Simulation summary

Crystal & Symmetry & Theory & Result \\
\hline
monoclinic CaLa8Y2 & C2/m & r²SCAN & atomic volume 37.7 Å^3/atom \\
tetragonal PdSi & P4/nmm & r²SCAN & R(450 nm) 56 %; R(550 nm) 46 %; R(633 nm) 46 %; R(650 nm) 47 % \\